r2SCAN+rVV10 run on a shorted capacitor of polar (Pca21) Hf0.5Zr0.5O2 (111) between Ru(0001) electrodes, 6 cation planes thick, ordered alloy, hcp Ru strained to fit the film, abrupt single-domain model, polarization counted from cubic fluorite, planes counted from the interface that the polarization points away from (remark: not checked against measurements) finished: plane-resolved DOS at E = EF in cation plane no. 1 = 0.092 per eV per cation, plane-resolved DOS at E = EF in cation plane no. 2 = 0.0054 per eV per cation, plane-resolved DOS at E = EF in cation plane no. 3 = 0.00026 per eV per cation, plane-resolved DOS at E = EF in cation plane no. 4 = 0.00035 per eV per cation, plane-resolved DOS at E = EF in cation plane no. 5 = 0.0063 per eV per cation, plane-resolved DOS at E = EF in cation plane no. 6 = 0.12 per eV per cation
r2SCAN meta-GGA run on amorphous-phase InGaZnO₄, O atom (bonded to 2 In and 2 Ga; 3.76 Å from the defect) at interstitial H (charge +1; as a hydroxyl; nearest metals Ga at 2.4 Å, Ga at 2.6 Å, In at 2.7 Å, In at 2.8 Å and In at 2.8 Å) (remark: not checked against measurements; a learned potential made the glass; without the cell's charged background, about 0.2 eV higher per unit of positive charge; with the core hole its sign may differ) finished: initial-state chemical shift of the O 1s binding energy from its mean in the defect-free film = 0.75 eV, initial-state chemical shift of the O 1s XPS binding energy from the same atom's defect-free value = 0.15 eV
r2SCAN on HSE06 geometries run on monoclinic HfO2 (P21/c), Au on Hf's site, charge 0, spin 1/2, about C1 symmetry, nucleus: O with 2 Hf at 2.07 to 2.10 Å and 1 O at 2.36 Å, with the most spin (remark: this charge is never the stable one) finished: ¹⁷O NQCC = -12.0 MHz, Voronoi spin population of the atom = 0.722 electrons
RPBE//rev-vdW-DF2 run on elementary step TiNI₂* → TiI₂* + N* over the TiN(100) facet terminated by both nitrogen and titanium (remark: this method puts whole depositions too far uphill) finished: ΔEr (each adsorbed species calculated separately) = 2.94 eV
PBE0-D3(BJ)//ωB97X-D3(BJ) run on the gas-phase dissociative ionization e⁻ + NEtMe2 → (CH3)2NCHCH3 + H⁺ + 2 e⁻, parent molecule: ethyldimethylamine finished: thermochemical reaction threshold ΔE(0 K) = 17.31 eV
rev-vdW-DF2 run on β-Si3N4(0001) with 6.0 OH and 6.0 NH per nm², ordered monolayer of the silanetriol C12H28O3Si (O-H* + R-Si(OH)3 → O-Si(OH)2R* + H2O, R = dodecyl) (remark: not checked against measurements; the silanes aren't cross-linked; a small difference, which magnifies errors) finished: differential reaction energy per molecule from 2.00 to 4.00 molecules/nm² (negative = favorable) = -0.8 eV
HSE06 on r2SCAN geometries run on a-In–Ga–Zn–O with cation ratio In:Ga:Zn = 4:1:1, O atom (bonded to 3 In and 1 Zn; 3.17 Å from the defect) at an O vacancy holding two H (charge +2; as one H on metal and a hydroxyl; the missing O was bonded to 4 In; nearest metals In at 2.1 Å, In at 2.2 Å, In at 2.3 Å, In at 2.7 Å and In at 3.6 Å) (remark: such values missed their lab check; a learned potential made the glass; includes a lasting rearrangement of the glass) finished: ¹⁷O C_Q = 2.82 MHz
DFT-LDA run on tin-doped HfO₂, monoclinic P21/c polymorph, 18.8% cation-site doping, no applied stress, one SQS realization with cell contents Hf₂₆Sn₆O₆₄ (remark: not checked against measurements) finished: energy difference from the polar Pca2_1 phase, E − E(Pca2_1) = -33.8 meV per formula unit
PBEsol + Boltzmann transport with a constant mean free path run on vasilite (Pd₁₆S₇), DFT-r2SCAN optimised crystal structure (remark: not checked against measurements) finished: orbital MR (B ⊥ I, Bλ = 100 T nm, three-axis average) = 2.8 %, orbital MR (B ⊥ I, Bλ = 1000 T nm, three-axis average) = 63 %, orbital magnetoresistance with field parallel to current (average of three axes, B times mean free path = 100 T nm) = 1.9 %, orbital magnetoresistance with field parallel to current (average of three axes, B times mean free path = 1000 T nm) = 32 %
one-shot HSE06 on r2SCAN+rVV10 orbitals and geometries run on a free-standing (100) film of 5 cation layers cut from cubic (fluorite, Fm-3m) CeO2, bare (remark: not checked against measurements; one-shot gaps come out too wide in this compound; the k-mesh can miss a band edge) finished: electron affinity E_vac − EC (bulk EC, avg. of both faces) = 3.67 eV
harmonic transition-state theory on rev-vdW-DF2 run on surface reaction CH₃CH₂CH₂CH_ads → CH₃CH₂CH₂C_ads + H_ads on NiSi(111), Ni/Si termination (remark: this method missed its lab check on barriers) finished: 200 °C forward rate constant, log10(k/s⁻¹) = 2.5, 300 °C forward rate constant, log10(k/s⁻¹) = 4.4, 400 °C forward rate constant, log10(k/s⁻¹) = 5.7, log10 of the reverse reaction rate per site in s⁻¹ at unit coverages and 300 °C = 3.5
r2SCAN molecular dynamics run on α-cristobalite SiO2(101) with 2.4 OSiMe3 and 2.4 OH per nm², recoil ejection of CH3 from the surface, CH₃ launched as a whole with 5.055 eV along the outward normal, its C having 1 bond to surface Si and lying 1.00 Å below the outermost atom, 1.63 nm² surface cell, T = 0 K, single trajectory finished: CH₃ displacement along the outward normal at t = 108.26 fs = 3.51 angstrom
PBE0-D3(BJ) on r2SCAN+rVV10 geometries run on amorphous SiBCN with 8% H (modelled as Si28B24N54C8H10), reaction B-N + H2O → B-OH + H-N of one molecule with one B-N bond, at one 1.49 Å bond picked as typical, with the attacked B bonded to 2 N and 1 C, and the leaving N to 1 B and 2 Si at angles of 104° and 129° to the bond (remark: the same calculation in r2SCAN+rVV10 missed its lab check on reaction energies; the glass is a bond-switching model; this glass's gap and easiest reactions may be those of defects) finished: ΔEr with respect to the isolated gas molecule and the empty glass host (exothermic if < 0) = -0.70 eV
one-shot HSE06 on r2SCAN+rVV10 orbitals and geometries run on a free-standing (100) film of 6 cation layers cut from polar orthorhombic (Pca21) ZrO2, polar axis c, with 1 H2O taken up on each face per 26 Å² cell (remark: not checked against measurements) finished: energy with respect to the bulk monoclinic (P21/c) phase and isolated H₂O at 0 K = 160.7 meV per cation, parent-crystal ΔE vs. bulk monoclinic (P21/c) = 62.4 meV per cation
DFT (PBEsol) run on 3C-SiC (F-43m), interstitial Ag, in the lowest form on its migration path (remark: a rival form or path lies close; not checked against measurements) finished: diagonal component of the isotropic elastic dipole tensor, P11 = P22 = P33 (charge state +1, EF at VBM, positive for lattice expansion) = 27.0 eV
r2SCAN-D4/SMD//B3LYP-D4 with no outer waters run on aqueous conversion of [Cu(C5H7O2)(H2O)] (distorted T-shaped, singlet, ligand bound by 2 carbonyl O) to [Cu(C5H7O2)(H2O)2] (T-shaped, singlet, ligand bound by 1 C), balanced by liquid water; ligand, in any protonation state: acetylacetonate (remark: not checked against measurements) finished: change in standard Gibbs free energy at 25 °C = 22.4 kJ mol⁻¹